{"compound": "N on O's site in amorphous In-Ga-Zn oxide (In:Ga:Zn = 4:2:3)", "system": "at an O site originally bonded to In at 2.05 Å, In at 2.10 Å, In at 2.11 Å", "method": "DFT-HSE06", "remark": "a learned potential made the glass; not checked against measurements, and a related check on crystals missed; a single hole may be bound too weakly; one site in one model", "transition level below conduction band (+1/0) [eV]": 1.11, "transition level below conduction band (0/-1) [eV]": 0.14, "transition level above valence band (+1/0) [eV]": 1.25, "transition level above valence band (0/-1) [eV]": 2.22}
{"compound": "F-for-O substitution in amorphous Ga-Zn oxide with 1 Ga to every 2 Zn", "system": "O site, first-shell Zn at 1.90, 1.92, 1.95 and 2.04 Å in the undefected cell", "method": "DFT-r2SCAN", "remark": "a learned potential made the glass; not checked against measurements; one site in one model; the ion has left its site, so it's more like an interstitial near a neutral vacancy", "transition level below conduction band (+1/-1) [eV]": -0.56}
{"compound": "an interstitial O2 molecule in amorphous In-Ga-Zn oxide (In:Ga:Zn = 1:1:2)", "system": "mean over sites beside voids", "method": "DFT-HSE06", "remark": "a learned potential made the glass; not checked against measurements, and a related check on crystals missed", "transition level below conduction band (0/-2) [eV]": 0.55, "transition level below conduction band (0/-1) [eV]": 0.58, "transition level below conduction band (-1/-2) [eV]": 0.53}
{"compound": "interstitial H in amorphous Ga-Zn oxide (Ga:Zn = 1:5)", "system": "150-atom sample no. 3", "method": "HSE06 (relaxed in HSE06)", "remark": "a learned potential made the glass; not checked against measurements; the RPA puts such levels lower in energy", "transition level below conduction band (+1/-1, between each charge's most stable site, counting only the hydride at -1) [eV]": -0.53, "transition level below conduction band (+1/-1, between each charge's most stable site) [eV]": -0.41}
{"compound": "O-site F dopant in amorphous InGaZnO (In/Ga/Zn = 1/2/1)", "system": "at an O site originally bonded to Ga at 1.83 Å, Zn at 1.91 Å, Ga at 1.97 Å", "method": "HISS", "remark": "a learned potential made the glass; not checked against measurements; one site in one model; may include the glass's own relaxation; the ion has left its site, so it's more like an interstitial near a neutral vacancy", "transition level below conduction band (+1/-1) [eV]": -0.18}
{"compound": "molecule of O₂ occupying an interstice in an amorphous oxide of In and Ga in the atomic ratio 1:5", "system": "site next to a void, relaxing at q = 0 to triplet O₂ with no O–metal bonds", "method": "DD-PBE0", "remark": "a learned potential made the glass; not checked against measurements, and a related check on crystals missed; one site in one model", "transition level below conduction band (0/-2) [eV]": 1.22, "transition level below conduction band (0/-1) [eV]": 1.38, "transition level below conduction band (-1/-2) [eV]": 1.06}
{"compound": "N on O's site in amorphous In-Ga-Zn oxide (In:Ga:Zn = 2:1:1)", "system": "at an O site originally bonded to Ga at 1.86 Å, Ga at 1.88 Å, Zn at 2.10 Å, In at 2.14 Å", "method": "DFT-r2SCAN", "remark": "a learned potential made the glass; not checked against measurements, and a related check on crystals missed; the RPA puts such levels lower in energy; one site in one model", "transition level below conduction band (+1/-1) [eV]": 0.77}
{"compound": "oxygen interstitial defect in amorphous In-Ga-Zn oxide of metal composition In:Ga:Zn = 3:2:1", "system": "at a site where it rests at charge 0 as a peroxide ion, with O bonded to Zn at 2.10 Å, In at 2.13 Å, In at 2.37 Å, and O bonded to Ga at 2.08 Å, In at 2.27 Å, In at 2.58 Å", "method": "DFT-HSE06", "remark": "a learned potential made the glass; not checked against measurements, and a related check on crystals missed; the RPA puts such levels lower in energy; one site in one model", "transition level below conduction band (0/-2) [eV]": 0.73}
{"compound": "O-site vacancy in amorphous quaternary In–Ga–Zn–O, In:Ga:Zn = 1:3:2", "system": "independent structural model 7 with 168 atoms", "method": "DFT-r2SCAN", "remark": "a learned potential made the glass; not checked against measurements; the RPA puts such levels lower in energy", "transition level below conduction band (+2/0, between each charge's most stable site) [eV]": 0.25}
{"compound": "O-site N dopant in amorphous InGaZnO (In/Ga/Zn = 10/1/1)", "system": "3-fold O site, pre-defect bonds to In of 2.09/2.15/2.18 Å", "method": "HISS", "remark": "a learned potential made the glass; not checked against measurements, and a related check on crystals missed; a single hole may be bound too weakly; one site in one model", "transition level below conduction band (+1/0) [eV]": 1.17, "transition level below conduction band (0/-1) [eV]": 0.45, "transition level above valence band (+1/0) [eV]": 1.81, "transition level above valence band (0/-1) [eV]": 2.53}
{"compound": "N on O's site in amorphous In-Ga-Zn oxide (In:Ga:Zn = 1:1:4)", "system": "at an O site originally bonded to Ga at 1.84 Å, Ga at 1.88 Å, Zn at 2.02 Å, Zn at 2.25 Å", "method": "HISS", "remark": "a learned potential made the glass; not checked against measurements, and a related check on crystals missed; a single hole may be bound too weakly; one site in one model; includes a lasting rearrangement of the glass", "transition level below conduction band (0/-1) [eV]": 1.36, "transition level above valence band (0/-1) [eV]": 1.88}
{"compound": "interstitial O in amorphous Ga2O3", "system": "at a site where it rests at charge 0 as a peroxide ion, with O bonded to Ga at 1.92 Å, Ga at 2.08 Å, and O bonded to Ga at 1.89 Å, Ga at 2.10 Å", "method": "HSE06 (relaxed in HSE06)", "remark": "a learned potential made the glass; not checked against measurements, and a related check on crystals missed; one site in one model", "transition level below conduction band (0/-1) [eV]": 1.42, "transition level above valence band (0/-1) [eV]": 2.28}
{"compound": "oxygen vacancy in low-density amorphous InGaZnO₄ (5.53 g/cm³)", "system": "averaged over sites", "method": "HISS", "remark": "a learned potential made the glass; not checked against measurements; some of its traps are shallow in r2SCAN, and may ionise in a larger cell", "transition level below conduction band (+2/0) [eV]": 0.40, "transition level below conduction band (+2/0, after any downhill hop at each charge) [eV]": 0.28, "transition level below conduction band (+2/0, with both charges kept at one site) [eV]": 0.49}
{"compound": "N-for-O substitution in amorphous Ga-Zn oxide with 2 Ga to every 1 Zn", "system": "O site originally coordinated by two Ga at 1.83 and 1.94 Å and one Zn at 2.09 Å", "method": "DD-PBE0", "remark": "a learned potential made the glass; not checked against measurements, and a related check on crystals missed; one site in one model; includes a lasting rearrangement of the glass", "transition level below conduction band (+1/-1) [eV]": 2.17, "transition level above valence band (+1/-1) [eV]": 2.49}
{"compound": "interstitial molecular O₂ in amorphous In-Ga-Zn-O with In:Ga:Zn of 2:1:2", "system": "site next to a void, relaxing at q = 0 to triplet O₂ with no O–metal bonds", "method": "DFT-HSE06", "remark": "a learned potential made the glass; not checked against measurements, and a related check on crystals missed; one site in one model", "transition level below conduction band (0/-2) [eV]": 0.04, "transition level below conduction band (0/-1) [eV]": 0.26, "transition level below conduction band (-1/-2) [eV]": -0.18}
{"compound": "N-for-O substitution in amorphous In-Ga oxide with 1 In to every 2 Ga", "system": "at the oxygen position bound to gallium at 1.90, 1.90 and 1.97 Å and to indium at 2.54 Å before defect formation", "method": "HSE06 (relaxed in HSE06)", "remark": "a learned potential made the glass; not checked against measurements, and a related check on crystals missed; the RPA puts such levels lower in energy; one site in one model", "transition level below conduction band (+1/-1) [eV]": 1.50}
{"compound": "amorphous In₂O₃ with one O atom replaced by N", "system": "O site, first-shell In at 2.09, 2.14, 2.21 and 2.27 Å in the undefected cell", "method": "HISS", "remark": "a learned potential made the glass; not checked against measurements, and a related check on crystals missed; one site in one model", "transition level below conduction band (+1/-1) [eV]": 0.75, "transition level above valence band (+1/-1) [eV]": 2.25}
{"compound": "O-site vacancy in amorphous quaternary In–Ga–Zn–O, In:Ga:Zn = 3:1:2", "system": "first shell of O site = 2 In + 1 Ga + 1 Zn, mean, n = 3 sites", "method": "DFT-HSE06", "remark": "a learned potential made the glass; not checked against measurements; the RPA puts such levels lower in energy; leaves out sites that trap nothing; some of its traps are shallow in r2SCAN, and may ionise in a larger cell", "transition level below conduction band (+2/0) [eV]": -0.40, "transition level below conduction band (+2/0, with both charges kept at one site) [eV]": -0.14}
{"compound": "O-site F dopant in amorphous InGaZnO (In/Ga/Zn = 2/1/3)", "system": "O site originally coordinated by two Zn at 1.85 and 2.10 Å and one In at 2.15 Å", "method": "DFT-r2SCAN", "remark": "a learned potential made the glass; not checked against measurements; one site in one model; in a larger cell the conduction band may take its electrons; includes a lasting rearrangement of the glass", "transition level below conduction band (+1/-1) [eV]": -1.40}
{"compound": "interstitial molecular O₂ in amorphous In-Ga-Zn-O with In:Ga:Zn of 1:4:1", "system": "site next to a void, relaxing at q = 0 to triplet O₂ with no O–metal bonds", "method": "HSE06 (relaxed in HSE06)", "remark": "a learned potential made the glass; not checked against measurements, and a related check on crystals missed; one site in one model", "transition level below conduction band (0/-2) [eV]": 0.84, "transition level below conduction band (0/-1) [eV]": 0.99, "transition level below conduction band (-1/-2) [eV]": 0.68}
{"compound": "an O vacancy in amorphous In-Zn oxide (In:Zn = 2:1)", "system": "168-atom sample no. 1", "method": "DFT-r2SCAN", "remark": "a learned potential made the glass; not checked against measurements; the RPA puts such levels lower in energy", "transition level below conduction band (+2/0, between each charge's most stable site) [eV]": -0.52}
{"compound": "interstitial O in amorphous In-Ga oxide (In:Ga = 2:1)", "system": "at a site where it rests at charge 0 as a peroxide ion, with O bonded to In at 2.12 Å, In at 2.19 Å, and O bonded to In at 2.22 Å, In at 2.25 Å, In at 2.35 Å", "method": "DFT-r2SCAN", "remark": "a learned potential made the glass; not checked against measurements, and a related check on crystals missed; the RPA puts such levels lower in energy; one site in one model", "transition level below conduction band (0/-2) [eV]": 0.64}
{"compound": "O-site F dopant in amorphous InGaZnO (In/Ga/Zn = 5/1/3)", "system": "O site with d(O–Ga) = 1.79 Å, d(O–Zn) = 1.88 Å, d(O–In) = 2.10 Å in the defect-free cell", "method": "DFT-r2SCAN", "remark": "a learned potential made the glass; not checked against measurements; one site in one model; in a larger cell the conduction band may take its electrons; includes a lasting rearrangement of the glass", "transition level below conduction band (+1/-1) [eV]": -1.28}
{"compound": "N-for-O substitution in amorphous In-Zn oxide with 1 In to every 3 Zn", "system": "at an O position whose bonds measured 1.92 and 2.15 Å to Zn and 2.17 and 2.43 Å to In before the defect was created", "method": "DFT-r2SCAN", "remark": "a learned potential made the glass; not checked against measurements, and a related check on crystals missed; the RPA puts such levels lower in energy; one site in one model; includes a lasting rearrangement of the glass", "transition level below conduction band (+1/-1) [eV]": 0.59}